Computed values

MACE-MPA-0 (machine-learned potential) predicts that Ti3VO8 [Cm] has a wavenumber of the lowest-lying optical phonon at the Brillouin zone centre (negative if imaginary) of 97.63 1/cm. PET-MAD-S 1.6 (machine-learned potential) gives Si$_5$C$_4$Ge [R3m] a stiffness matrix element C11 of 318.5 GPa, a stiffness matrix element C12 of 86.61 GPa, a stiffness matrix element C13 of 1.29 GPa, a stiffness matrix element C33 of 102.5 GPa and a stiffness matrix element C44 of -27.77 GPa. DFT-PBE gives VWO$_5$ [I4mm] (remark: doubtful: it includes the strain energy of another functional's geometry) an E$_f$ of -2.12 eV/atom. PBE0 gives MgScLuO4 [Aem2] (at 6 GPa) a calculated minimum direct band gap of 6.192 eV.